Relaxed structures from a DFT study of these cases:
- Pt on Si's site with added H near the interface of HfO2/SiO2 on Si0.75Ge0.25(001) strained to Si
- Pt on Si's site near the interface of HfO2/SiO2 on Si0.75Ge0.25(001) strained to Si

They can include metastable forms and reference structures, such as a clean host or a free molecule. Learned potentials proposed many of the starting structures, and made any amorphous part.

A periodic cell (Ge22H5Hf33O130PtSi99, charge -1, net moment 2 μB), relaxed in r2SCAN:
290
Lattice="10.8885 0 0 0 10.8885 0 1.0626 -0.3853 38.1647" pbc="T T T"
O 2.842 2.771 0.058
O 8.311 8.137 0.107
Si 4.046 3.87 0.223
Si 9.474 9.275 0.203
Si 1.596 1.754 0.331
Si 1.999 7.065 0.3
Si 4.071 9.392 0.281
Si 7.205 6.986 0.405
Si 7.504 1.806 0.49
Si 9.144 3.575 0.486
Ge 2.83 0.062 1.542
Si 0.243 8.146 1.499
Si 8.514 0.054 1.637
Si 5.677 2.782 1.599
Si 3.068 5.511 1.64
Ge 5.59 8.187 1.633
Ge 8.304 5.395 1.733
Ge 0.07 2.761 1.766
Si 4.3 1.387 2.933
Ge 1.559 4.217 3.003
Si 9.809 6.796 2.961
Si 1.519 9.528 2.97
Ge 7.022 9.618 2.976
Si 6.913 4.094 3.131
Si 4.335 6.811 3.112
Si 9.768 1.297 3.175
Si 5.618 0.058 4.37
Ge 2.941 2.744 4.358
Si 8.342 2.717 4.425
Si 0.199 5.516 4.437
Si 2.911 8.207 4.371
Ge 8.406 8.162 4.353
Si 0.26 -0.04 4.472
Si 5.649 5.473 4.513
Si 1.598 1.374 5.798
Si 6.979 1.375 5.764
Si 4.26 4.112 5.795
Si 9.726 4.102 5.775
Si 7.041 6.828 5.821
Si 1.564 6.861 5.76
Si 9.743 9.524 5.78
Si 4.285 9.569 5.757
Ge 8.363 0.008 7.148
Si 0.216 2.743 7.139
Si 5.66 8.215 7.138
Si 2.971 0.053 7.171
Ge 5.616 2.726 7.158
Ge 2.902 5.492 7.17
Si 8.4 5.468 7.181
Ge 11.069 8.153 7.183
Si 9.767 1.379 8.515
Si 1.531 4.109 8.548
Si 4.316 6.864 8.52
Si 4.296 1.377 8.6
Ge 6.997 4.12 8.57
Si 9.718 6.798 8.606
Si 7.008 9.528 8.56
Ge 1.574 9.577 8.551
Si 5.698 0.022 9.936
Si 11.051 0.016 9.925
Si 2.942 2.807 9.903
Si 5.597 5.506 9.924
Ge 8.37 2.663 9.953
Si 11.08 5.443 9.963
Ge 2.965 8.188 9.969
Si 8.354 8.178 9.956
Si 1.576 1.399 11.158
Si 9.681 4.11 11.303
Si 4.293 4.155 11.328
Si 1.548 6.816 11.331
Si 6.98 6.817 11.304
Si 4.37 9.581 11.309
Si 7.007 1.323 11.397
Si 9.701 9.543 11.356
H 6.503 3.728 11.698
Ge 2.993 0.14 12.561
Ge 11.056 2.661 12.553
Pt 5.676 2.778 12.691
Si 2.964 5.534 12.708
Ge 8.329 5.477 12.744
Si 11.103 8.196 12.709
Si 8.334 -0.032 12.809
Ge 5.678 8.19 12.756
Ge 1.582 4.05 13.899
Si 1.655 9.606 13.884
Si 9.761 1.321 14.073
Si 4.373 1.378 14.099
Si 9.759 6.855 14.092
Si 6.965 4.084 14.172
Si 4.234 6.896 14.19
Ge 7.02 9.527 14.364
Si 2.663 2.458 15.241
Si 10.935 5.202 15.237
Si 0.541 0.179 15.309
Si 8.709 2.988 15.327
Si 3.254 8.751 15.359
Si 5.025 10.413 15.418
Si 5.857 5.752 15.453
Si 8.25 7.839 15.63
O 1.544 1.383 15.788
O 9.836 4.099 15.835
O 7.056 6.768 15.923
H 0.808 5.815 16.349
O 3.066 3.294 16.589
O 8.18 2.203 16.674
O 11.176 10.233 16.716
H 5.282 -0.118 16.847
O 2.459 8.62 16.836
O 5.122 5.404 16.881
O 8.895 8.081 17.14
Si 1.267 9.349 17.676
Si 2.594 3.375 18.122
O 6.466 3.536 18.102
Si 7.859 2.712 18.165
O 10.028 5.908 18.181
O 1.067 3.964 18.255
Si 5.306 4.649 18.278
Si 9.782 7.499 18.365
O 11.211 8.252 18.412
O 9.219 3.464 18.687
O 2.687 1.904 18.769
O 3.82 4.22 18.808
Si 10.5 4.483 18.807
O 1.958 10.254 18.838
O 7.472 1.482 19.124
O 5.934 5.579 19.46
Si 2.058 0.745 19.674
O 8.997 7.729 19.808
O 11.443 1.262 20.049
O 6.663 10.062 20.149
Si 7.529 0.539 20.412
O 10.726 4.729 20.389
O 9.118 0.234 20.635
O 2.91 0.555 21.038
Si 6.373 5.175 20.963
Si 10.389 1.018 21.218
O 7.818 4.526 21.256
Si 9.187 7.976 21.395
Hf 5.992 8.78 21.459
O 5.274 4.14 21.6
O 6.365 6.643 21.683
O 7.058 1.209 21.801
O 3.24 5.744 21.829
O 10.345 8.944 21.778
Hf 9.711 4.451 21.979
O 10.027 2.401 22.068
O 4.142 8.217 22.063
O 7.839 8.549 22.222
O 2.835 3.129 22.328
Si 3.877 4.349 22.349
O 9.318 6.567 22.255
O 1.54 7.685 22.317
O 11.057 0.272 22.499
Si 3.003 7.17 22.536
O 5.394 10.254 22.733
Hf 3.13 1.018 22.937
O 11.28 4.8 23.311
Hf 0.687 9.224 23.292
Hf 7.569 6.612 23.492
O 2.582 9.941 23.457
Hf 6.568 0.835 23.683
O 4.888 1.936 23.737
O 1.584 1.801 23.904
O 3.83 4.58 24.01
O 6.457 4.984 23.985
Hf 10.427 1.528 24.114
O 8.848 4.848 24.122
O 8.399 1.964 24.167
O 3.333 7.186 24.212
O 5.869 7.591 24.215
Hf 1.835 3.815 24.333
Hf 4.435 9.173 24.281
O 11.451 7.816 24.826
Hf 10.418 6.02 24.889
O 8.715 7.437 24.949
O 10.624 10.589 24.894
O 6.212 10.131 25.048
Hf 5.028 5.902 25.147
O 3.709 0.32 25.225
Hf 7.494 3.588 25.172
O 10.988 3.057 25.421
O 1.367 5.466 25.629
O 6.568 1.655 25.701
Hf 4.529 2.18 25.872
O 2.707 2.997 26.063
O 5.577 3.992 26.099
Hf 2.146 7.301 26.17
O 3.706 8.755 26.189
O 6.688 6.255 26.488
O 3.748 6.005 26.67
O 8.593 9.754 26.682
O 9.779 5.981 26.767
Hf 6.81 -0.257 26.91
Hf 8.287 7.569 26.94
Hf 10.513 10.404 26.947
O 1.446 0.759 27.009
O 1.272 9.105 27.029
O 7.986 3.74 27.066
Hf 3.013 10.458 27.062
O 9.915 1.435 27.194
Hf 0.931 2.699 27.315
O 4.682 0.879 27.513
O 6.48 8.806 27.713
Hf 6.5 4.899 28.052
O 1.935 6.889 28.232
O 9.964 7.931 28.178
O 7.256 1.119 28.347
O 10.381 3.898 28.358
Hf 8.868 2.48 28.535
O 2.229 3.777 28.478
O 4.892 3.66 28.624
Hf 3.37 5.456 28.654
O 8.014 6.155 28.708
Hf 9.946 5.839 28.907
O 5.214 6.377 29.007
O 2.763 9.705 29.027
O 10.61 10.319 29.033
Hf 0.824 8.496 29.136
Hf 5.587 1.865 29.361
O 0.914 1.852 29.505
Hf 5.753 8.316 29.545
O 7.29 3.453 29.561
O 5.401 10.474 29.821
O 3.717 1.493 30.051
O 11.059 6.921 30.27
O 9.269 1.865 30.43
Hf 2.346 2.955 30.358
O 2.892 5.098 30.54
O 7.371 8.191 30.52
Hf 10.889 0.475 30.742
Hf 3.597 10.349 30.679
O 9.527 4.652 30.889
O 4.392 8.456 31.044
O 0.907 9.345 31.045
O 5.839 2.491 31.393
Hf 7.918 3.229 31.552
O 1.936 0.84 31.756
O 1.042 3.67 31.809
Si 10.563 4.487 32.109
Si 7.699 8.388 32.09
O 3.489 3.364 32.227
O 7.06 4.916 32.22
Hf 11.153 7.853 32.301
O 9.869 0.079 32.432
O 2.38 7.196 32.414
O 9.16 7.825 32.352
O 7.452 9.935 32.462
Hf 2.5 5.167 32.619
Si 4.821 2.585 32.669
O 7.791 1.687 32.777
O 11.222 5.796 32.776
O 6.487 7.575 32.904
O 3.198 9.821 32.855
O 4.251 1.098 33.031
Si 8.395 0.23 33.077
Si 2.736 0.46 33.146
O 4.712 5.927 33.091
Hf 4.041 7.934 33.118
O 9.737 3.571 33.204
Si 6.362 5.922 33.24
O 5.432 3.305 33.998
O 11.181 8.712 34.084
O 1.911 0.766 34.461
O 2.429 5.177 34.577
O 7.173 5.823 34.65
O 8.245 0.048 34.697
Si 9.963 3.42 34.871
O 3.401 7.589 34.968
O 11.493 2.871 35.194
O 8.768 2.491 35.398
O 9.623 4.901 35.404
O 9.245 7.456 35.381
O 3.473 2.532 35.462
Si 5.101 2.787 35.53
Si 10.742 8.127 35.519
Si 1.942 1.951 35.583
Si 8.475 6.048 35.613
Si 2.425 6.428 35.602
Si 7.79 1.223 35.712
O 6.177 1.55 35.658
O 11.803 6.957 35.863
O 5.436 3.787 36.771
O 10.809 9.201 36.762
O 1.849 1.265 37.042
O 2.833 5.859 37.068
O 7.863 5.974 37.11
O 8.121 0.76 37.21
H 5.785 9.576 37.235
H 10.698 3.618 37.326
O 4.021 7.908 37.96

A periodic cell (Ge22H5Hf33O130PtSi99, charge +1), relaxed in r2SCAN:
290
Lattice="10.8885 0 0 0 10.8885 0 1.0626 -0.3853 38.1647" pbc="T T T"
O 2.821 2.761 0.1
O 8.294 8.128 0.149
Si 4.031 3.853 0.215
Si 9.461 9.261 0.193
Si 1.573 1.74 0.318
Si 1.983 7.044 0.28
Si 4.056 9.381 0.27
Si 7.19 6.968 0.393
Si 7.485 1.788 0.473
Si 9.125 3.56 0.477
Ge 2.808 0.046 1.534
Si 0.228 8.123 1.49
Si 8.499 0.041 1.629
Si 5.657 2.756 1.597
Si 3.052 5.496 1.634
Ge 5.571 8.169 1.625
Ge 8.281 5.372 1.731
Ge 10.933 2.741 1.761
Si 4.273 1.361 2.929
Si 9.789 6.776 2.947
Ge 1.536 4.2 2.984
Si 1.499 9.509 2.955
Ge 7.002 9.603 2.958
Si 6.888 4.07 3.12
Si 4.315 6.797 3.101
Si 9.745 1.281 3.169
Ge 8.383 8.144 4.339
Si 5.594 0.026 4.369
Ge 2.906 2.722 4.35
Si 8.317 2.697 4.416
Si 0.177 5.492 4.428
Si 2.889 8.191 4.36
Si 5.624 5.452 4.499
Si 0.239 10.826 4.46
Si 6.957 1.35 5.748
Si 1.541 6.844 5.741
Si 1.562 1.35 5.795
Si 4.231 4.091 5.774
Si 9.699 4.081 5.76
Si 7.02 6.803 5.799
Si 4.261 9.535 5.757
Si 9.724 9.503 5.763
Ge 8.334 -0.023 7.137
Ge 5.586 2.703 7.137
Si 11.049 2.712 7.137
Si 5.631 8.157 7.137
Si 2.948 0.031 7.164
Ge 2.87 5.463 7.157
Si 8.388 5.459 7.164
Ge 11.049 8.135 7.173
Si 9.709 1.344 8.529
Si 1.472 4.095 8.513
Ge 6.97 4.106 8.527
Si 4.277 6.809 8.53
Si 6.996 9.47 8.526
Ge 1.551 9.556 8.537
Si 4.276 1.362 8.583
Si 9.701 6.784 8.596
Si 5.688 -0.038 9.887
Si 11.031 -0.004 9.927
Si 2.887 2.805 9.861
Si 5.621 5.464 9.949
Ge 8.32 2.694 9.965
Si 11.054 5.423 9.956
Ge 2.943 8.164 9.967
Si 8.339 8.155 9.955
Si 1.55 1.395 11.143
Si 4.214 4.141 11.292
Si 9.659 4.101 11.311
Si 1.533 6.791 11.315
Si 6.97 6.803 11.316
Si 9.686 9.529 11.345
Si 4.361 9.552 11.289
Si 6.977 1.239 11.364
H 4.966 2.065 11.388
Ge 2.982 0.129 12.526
Ge 11.046 2.659 12.554
Pt 5.701 2.791 12.644
Ge 8.277 5.423 12.747
Si 2.967 5.546 12.748
Si 11.076 8.156 12.721
Ge 5.68 8.192 12.757
Si 8.346 -0.028 12.855
Ge 1.538 4.085 13.892
Si 1.65 9.592 13.861
Si 4.374 1.392 14.026
Si 9.775 1.344 14.096
Si 9.714 6.822 14.104
Si 4.253 6.926 14.207
Si 6.904 4.04 14.262
Ge 7.033 9.513 14.366
Si 2.69 2.551 15.22
Si 0.583 0.187 15.299
Si 10.921 5.218 15.276
Si 8.711 2.983 15.393
Si 3.264 8.801 15.362
Si 5.07 10.472 15.4
Si 5.838 5.764 15.519
O 1.691 1.335 15.664
Si 8.25 7.833 15.665
O 9.844 4.094 15.849
O 7.048 6.775 15.942
H 0.83 5.847 16.349
O 3.07 3.325 16.585
O 8.204 2.174 16.713
O 11.227 10.279 16.711
H 5.326 0.014 16.804
O 2.488 8.67 16.824
O 5.076 5.453 16.919
O 8.92 8.092 17.135
Si 1.292 9.379 17.7
O 6.482 3.581 18.005
Si 2.594 3.379 18.14
Si 7.854 2.733 18.2
O 1.069 3.976 18.237
O 10.05 5.916 18.157
Si 5.311 4.66 18.306
Si 9.802 7.503 18.382
O 11.233 8.259 18.373
O 2.68 1.889 18.726
O 9.223 3.487 18.677
O 3.83 4.203 18.817
Si 10.509 4.499 18.831
O 1.98 10.265 18.856
O 7.406 1.542 19.166
O 5.956 5.571 19.47
Si 2.078 0.761 19.703
O 9.013 7.741 19.798
O 0.576 1.281 20.057
O 6.665 10.08 20.148
Si 7.529 0.553 20.431
O 10.741 4.754 20.394
O 9.131 0.276 20.569
O 2.947 0.582 21.042
Si 6.394 5.191 20.989
Si 10.388 1.039 21.217
O 7.838 4.53 21.242
Si 9.201 7.997 21.398
Hf 5.999 8.811 21.489
O 5.289 4.156 21.607
O 6.393 6.668 21.677
O 10.377 8.959 21.734
O 7.093 1.202 21.832
O 3.256 5.756 21.823
Hf 9.722 4.468 22.006
O 4.148 8.23 22.031
O 10.03 2.424 22.057
O 9.324 6.586 22.245
O 7.864 8.583 22.221
O 2.857 3.139 22.331
O 1.55 7.695 22.309
Si 3.89 4.365 22.359
O 11.03 0.28 22.498
Si 3.015 7.185 22.528
O 5.383 10.286 22.747
Hf 3.158 1.034 22.963
O 11.297 4.816 23.31
Hf 0.694 9.232 23.286
O 2.582 9.954 23.449
Hf 7.585 6.645 23.505
Hf 6.58 0.847 23.718
O 4.908 1.963 23.758
O 1.589 1.809 23.893
O 3.839 4.603 24.014
O 6.473 5.014 23.979
Hf 10.433 1.536 24.123
O 8.863 4.865 24.11
O 8.409 1.984 24.174
O 3.348 7.21 24.204
O 5.88 7.622 24.199
Hf 1.847 3.825 24.339
Hf 4.433 9.195 24.296
O 11.464 7.824 24.819
Hf 10.432 6.03 24.901
O 10.634 10.596 24.893
O 8.735 7.454 24.955
Hf 5.04 5.925 25.144
O 6.218 10.142 25.061
O 3.715 0.334 25.217
Hf 7.503 3.607 25.174
O 10.998 3.072 25.418
O 1.381 5.476 25.633
O 6.583 1.667 25.719
Hf 4.544 2.199 25.894
O 2.716 3.005 26.061
O 5.588 4.011 26.086
Hf 2.155 7.313 26.171
O 3.714 8.769 26.195
O 6.7 6.266 26.481
O 3.759 6.021 26.668
O 8.6 9.762 26.688
O 9.787 5.985 26.772
Hf 6.814 -0.257 26.928
Hf 10.518 10.414 26.948
O 1.451 0.769 27.007
Hf 8.295 7.58 26.95
O 1.275 9.112 27.029
O 7.994 3.75 27.067
Hf 3.014 10.469 27.067
O 9.919 1.447 27.189
Hf 0.932 2.708 27.315
O 4.688 0.877 27.516
O 6.494 8.799 27.72
Hf 6.504 4.906 28.048
O 1.939 6.894 28.231
O 9.967 7.933 28.186
O 7.263 1.119 28.359
O 10.385 3.903 28.365
Hf 8.871 2.485 28.536
O 2.235 3.778 28.479
O 4.899 3.648 28.598
Hf 3.37 5.46 28.648
O 8.016 6.161 28.709
Hf 9.948 5.843 28.911
O 5.216 6.371 29.007
O 2.761 9.71 29.026
O 10.613 10.324 29.031
Hf 0.827 8.501 29.136
Hf 5.591 1.869 29.36
O 0.915 1.854 29.506
Hf 5.758 8.309 29.547
O 7.288 3.457 29.561
O 5.402 10.464 29.815
O 3.723 1.493 30.057
O 11.061 6.924 30.277
O 9.268 1.87 30.434
Hf 2.348 2.953 30.356
O 2.9 5.098 30.538
O 7.373 8.182 30.527
Hf 10.889 0.477 30.741
Hf 3.601 10.347 30.675
O 9.523 4.654 30.896
O 4.393 8.452 31.048
O 0.908 9.349 31.046
O 5.841 2.49 31.397
Hf 7.917 3.228 31.548
O 1.937 0.843 31.758
O 1.043 3.677 31.806
Si 10.563 4.49 32.111
Si 7.696 8.389 32.095
O 3.487 3.364 32.23
O 7.06 4.913 32.227
Hf 11.148 7.853 32.29
O 9.868 0.076 32.433
O 2.377 7.199 32.417
O 9.156 7.83 32.371
O 7.444 9.938 32.461
Hf 2.499 5.17 32.605
Si 4.819 2.586 32.667
O 7.794 1.693 32.792
O 11.218 5.799 32.783
O 6.484 7.576 32.913
O 3.202 9.822 32.859
Si 8.393 0.229 33.069
Si 2.737 0.46 33.143
O 4.25 1.105 33.051
O 4.707 5.926 33.093
Hf 4.04 7.936 33.11
O 9.743 3.569 33.211
Si 6.356 5.923 33.237
O 5.425 3.307 34.003
O 11.188 8.701 34.091
O 1.909 0.764 34.462
O 2.418 5.165 34.574
O 8.246 0.04 34.696
O 7.164 5.82 34.655
Si 9.959 3.414 34.867
O 3.401 7.583 34.977
O 11.486 2.869 35.216
O 8.773 2.485 35.421
O 9.619 4.891 35.421
O 9.243 7.448 35.405
O 3.469 2.524 35.494
Si 5.095 2.779 35.522
Si 10.744 8.113 35.513
Si 1.935 1.947 35.575
Si 8.47 6.038 35.602
Si 2.421 6.419 35.587
Si 7.786 1.216 35.697
O 6.174 1.548 35.668
O 11.806 6.954 35.894
O 5.426 3.77 36.783
O 10.794 9.19 36.769
O 1.833 1.255 37.043
O 2.832 5.837 37.061
O 7.854 5.96 37.11
O 8.103 0.742 37.207
H 5.774 9.57 37.232
H 10.698 3.626 37.336
O 4.001 7.898 37.975

A periodic cell (Ge22H5Hf33O130PtSi99, net moment 1 μB), relaxed in r2SCAN:
290
Lattice="10.8885 0 0 0 10.8885 0 1.0626 -0.3853 38.1647" pbc="T T T"
O 2.835 2.772 0.075
O 8.304 8.14 0.123
Si 4.042 3.868 0.215
Si 9.47 9.274 0.194
Si 1.589 1.753 0.323
Si 1.994 7.061 0.288
Si 4.065 9.394 0.273
Si 7.199 6.984 0.396
Si 7.498 1.804 0.48
Si 9.138 3.575 0.48
Ge 2.822 0.061 1.536
Si 0.238 8.142 1.49
Si 8.51 0.055 1.629
Si 5.67 2.777 1.594
Si 3.064 5.51 1.633
Ge 5.582 8.185 1.624
Ge 8.296 5.392 1.728
Ge 0.061 2.758 1.761
Si 4.289 1.383 2.928
Ge 1.552 4.216 2.99
Si 9.803 6.795 2.952
Si 1.512 9.525 2.96
Ge 7.014 9.619 2.962
Si 6.903 4.091 3.121
Si 4.328 6.811 3.103
Si 9.759 1.296 3.169
Ge 8.397 8.165 4.34
Si 5.609 0.052 4.364
Ge 2.925 2.74 4.351
Si 8.333 2.716 4.415
Si 0.194 5.514 4.426
Si 2.902 8.205 4.36
Si 0.251 -0.044 4.462
Si 5.64 5.47 4.502
Si 1.558 6.86 5.749
Si 4.274 9.561 5.749
Si 1.579 1.368 5.794
Si 6.972 1.371 5.752
Si 4.249 4.109 5.78
Si 9.719 4.101 5.759
Si 7.034 6.827 5.803
Si 9.736 9.522 5.771
Ge 8.351 0.003 7.142
Ge 5.604 2.72 7.141
Si 11.072 2.733 7.135
Si 5.646 8.197 7.128
Si 2.958 0.046 7.162
Ge 2.891 5.483 7.159
Si 8.405 5.479 7.16
Ge 11.063 8.153 7.175
Si 9.733 1.372 8.53
Si 1.503 4.105 8.522
Ge 6.994 4.129 8.527
Si 4.302 6.848 8.517
Si 7.003 9.507 8.537
Ge 1.56 9.575 8.547
Si 4.284 1.374 8.582
Si 9.716 6.802 8.601
Si 5.689 -0.004 9.907
Si 11.048 0.024 9.934
Si 2.922 2.817 9.872
Si 5.641 5.514 9.914
Ge 8.339 2.711 9.961
Si 11.075 5.436 9.954
Ge 2.957 8.179 9.966
Si 8.352 8.184 9.95
Si 1.582 1.402 11.164
Si 4.316 4.142 11.26
Si 9.681 4.116 11.31
Si 1.559 6.79 11.322
Si 6.991 6.824 11.309
Si 4.365 9.565 11.304
Si 6.967 1.319 11.362
Si 9.686 9.559 11.351
H 4.747 1.892 11.643
Ge 2.964 0.097 12.573
Ge 11.053 2.659 12.553
Pt 5.624 2.739 12.693
Si 3.006 5.506 12.724
Ge 8.308 5.455 12.739
Si 11.079 8.164 12.71
Si 8.31 0.002 12.849
Ge 5.679 8.189 12.757
Ge 1.569 4.061 13.893
Si 1.631 9.565 13.887
Si 4.351 1.303 14.106
Si 9.767 1.34 14.091
Si 9.735 6.836 14.094
Si 6.938 4.058 14.178
Si 4.254 6.892 14.198
Ge 7.018 9.515 14.373
Si 2.668 2.492 15.238
Si 0.551 0.167 15.31
Si 10.938 5.216 15.253
Si 8.709 3.005 15.352
Si 3.241 8.735 15.374
Si 5.872 5.746 15.478
Si 5.03 10.385 15.457
Si 8.258 7.835 15.65
O 1.604 1.349 15.731
O 9.85 4.103 15.838
O 7.058 6.775 15.939
H 0.828 5.836 16.347
O 3.065 3.298 16.59
O 8.184 2.207 16.683
O 11.195 10.244 16.723
O 2.453 8.609 16.841
H 5.294 -0.118 16.875
O 5.118 5.405 16.888
O 8.913 8.088 17.14
Si 1.273 9.352 17.698
Si 2.593 3.376 18.134
O 6.471 3.545 18.082
Si 7.86 2.717 18.182
O 1.068 3.969 18.246
O 10.038 5.91 18.17
Si 5.311 4.651 18.293
Si 9.786 7.498 18.381
O 11.214 8.257 18.418
O 9.225 3.47 18.682
O 2.686 1.898 18.757
O 3.822 4.218 18.808
Si 10.505 4.489 18.82
O 1.979 10.257 18.84
O 7.458 1.489 19.13
O 5.942 5.581 19.463
Si 2.069 0.747 19.689
O 8.994 7.727 19.807
O 0.563 1.258 20.049
O 6.665 10.062 20.146
Si 7.531 0.536 20.418
O 10.733 4.739 20.392
O 9.125 0.242 20.611
O 2.927 0.56 21.041
Si 6.384 5.182 20.972
Si 10.39 1.02 21.218
O 7.828 4.524 21.242
Si 9.191 7.982 21.4
Hf 5.996 8.789 21.474
O 5.282 4.146 21.598
O 6.381 6.652 21.681
O 7.071 1.204 21.808
O 3.247 5.745 21.825
O 10.361 8.945 21.756
Hf 9.714 4.454 21.992
O 4.145 8.218 22.048
O 10.03 2.407 22.06
O 7.851 8.563 22.226
O 2.847 3.128 22.327
O 9.319 6.571 22.252
O 1.546 7.685 22.312
Si 3.885 4.352 22.352
O 11.048 0.271 22.499
Si 3.009 7.172 22.532
O 5.389 10.265 22.737
Hf 3.144 1.021 22.951
O 11.288 4.803 23.309
Hf 0.691 9.222 23.288
Hf 7.576 6.624 23.5
O 2.582 9.942 23.453
Hf 6.575 0.837 23.695
O 4.899 1.946 23.744
O 1.588 1.802 23.898
O 3.836 4.586 24.011
O 6.465 4.994 23.981
Hf 10.431 1.528 24.117
O 8.855 4.851 24.115
O 8.405 1.969 24.166
O 3.341 7.193 24.208
O 5.874 7.602 24.208
Hf 1.842 3.816 24.334
Hf 4.435 9.18 24.287
O 11.458 7.815 24.822
Hf 10.425 6.02 24.894
O 10.629 10.589 24.893
O 8.726 7.441 24.952
Hf 5.033 5.909 25.145
O 6.216 10.134 25.051
O 3.712 0.324 25.218
Hf 7.499 3.593 25.172
O 10.994 3.061 25.418
O 1.374 5.467 25.629
O 6.576 1.657 25.706
Hf 4.537 2.186 25.88
O 2.712 2.998 26.06
O 5.583 3.997 26.092
Hf 2.151 7.303 26.17
O 3.71 8.759 26.19
O 6.695 6.257 26.483
O 3.754 6.009 26.668
O 8.597 9.755 26.683
O 9.784 5.98 26.769
Hf 6.813 -0.259 26.915
Hf 8.292 7.572 26.944
Hf 10.516 10.406 26.947
O 1.449 0.761 27.007
O 1.274 9.105 27.027
O 7.991 3.742 27.065
Hf 3.014 10.46 27.062
O 9.917 1.438 27.19
Hf 0.932 2.7 27.314
O 4.685 0.876 27.511
O 6.487 8.801 27.714
Hf 6.503 4.9 28.05
O 1.938 6.889 28.23
O 9.967 7.93 28.18
O 7.26 1.117 28.35
O 10.384 3.897 28.36
Hf 8.87 2.479 28.534
O 2.233 3.775 28.477
O 4.896 3.654 28.613
Hf 3.372 5.456 28.651
O 8.017 6.156 28.707
Hf 9.949 5.838 28.908
O 5.217 6.372 29.006
O 2.763 9.705 29.024
O 10.612 10.319 29.031
Hf 0.827 8.496 29.134
Hf 5.59 1.864 29.359
O 0.916 1.851 29.504
Hf 5.756 8.312 29.544
O 7.291 3.453 29.559
O 5.402 10.468 29.816
O 3.721 1.491 30.052
O 11.061 6.921 30.272
O 9.27 1.865 30.43
Hf 2.348 2.952 30.356
O 2.896 5.097 30.538
O 7.374 8.188 30.521
Hf 10.891 0.474 30.74
Hf 3.599 10.346 30.675
O 9.527 4.651 30.89
O 4.393 8.453 31.044
O 0.911 9.346 31.043
O 5.841 2.488 31.393
Hf 7.919 3.227 31.548
O 1.938 0.841 31.756
O 1.044 3.671 31.807
Si 10.565 4.487 32.108
Si 7.7 8.388 32.09
O 3.49 3.363 32.226
O 7.062 4.913 32.221
Hf 11.153 7.852 32.294
O 9.87 0.076 32.431
O 2.38 7.196 32.414
O 9.16 7.826 32.358
O 7.45 9.936 32.461
Hf 2.501 5.167 32.612
Si 4.822 2.584 32.666
O 7.794 1.689 32.783
O 11.222 5.796 32.778
O 6.487 7.575 32.905
O 3.202 9.821 32.855
O 4.252 1.1 33.039
Si 8.396 0.229 33.072
Si 2.739 0.459 33.144
O 4.711 5.926 33.091
Hf 4.042 7.934 33.112
O 9.741 3.57 33.206
Si 6.361 5.921 33.236
O 5.431 3.306 33.998
O 11.187 8.707 34.084
O 1.912 0.765 34.461
O 2.425 5.172 34.575
O 8.247 0.045 34.696
O 7.172 5.822 34.65
Si 9.963 3.418 34.867
O 3.403 7.587 34.97
O 11.491 2.871 35.203
O 8.773 2.489 35.408
O 9.623 4.897 35.41
O 9.246 7.454 35.389
O 3.473 2.53 35.475
Si 5.1 2.785 35.523
Si 10.745 8.122 35.513
Si 1.941 1.95 35.577
Si 8.475 6.045 35.605
Si 2.425 6.426 35.593
Si 7.79 1.222 35.704
O 6.178 1.551 35.662
O 11.807 6.958 35.877
O 5.434 3.783 36.773
O 10.804 9.199 36.761
O 1.844 1.263 37.042
O 2.835 5.853 37.063
O 7.861 5.971 37.108
O 8.114 0.755 37.208
H 5.78 9.581 37.231
H 10.703 3.628 37.329
O 4.013 7.91 37.964
